DFT results

Crystal  Space group  Case  Theory  ΔE_f [eV]
Zr2CoAl8  P4/mmm  neutral Zr interstitial, 33-atom cell, from the pure elements  DFT-r2SCAN  1.66